First-principles data

PtO(acac) adsorbed on the Pt(111) surface, acac: acetylacetonate; rev-vdW-DF2; shortest adsorbate-surface Pt-Pt bond length 2.60 Å; shortest C–Pt bond length between adsorbate and surface 2.19 Å; shortest O–Pt bond length between adsorbate and surface 1.96 Å; longest C–C bond in the adsorbed species 1.50 Å; r_max(Pt–O), adsorbate-internal bonds 2.21 Å; r_max(C–O), adsorbate-internal bonds 1.27 Å